rev-vdW-DF2 gives P(NMe2)3 adsorbed on bare Cu(111) (undissociated, 1.14 molecules/nm²) a shortest P-Cu bond length between adsorbate and surface of 2.34 Å.